compound  space group  system  theory  result
TiMoC2  No. 166  Va_Ti^{×} center, 28 atoms per supercell, pure elements as reference  PET-OMat-S (machine-learned potential)  formation energy 4.86 eV
1T-nickel ditelluride  -  -  r²SCAN  density of states within about 0.2 eV of the Fermi level 0.517 states/eV per atom; mean Fermi velocity 5.711 10⁵ m/s